DFT results

Calculations on PtTeCl2 [P-1] with rev-vdW-DF2 (remark: doubtful) yield a volume of 23.6 Å³ per atom.